Computed values

- Rb2AgU3S8 in Cm: DFT-HSE06 calculated minimum direct energy gap 1.11 eV
- AtCaCl in C2/m, monoclinic: r2SCAN+rVV10 electron effective mass 1.30 m_e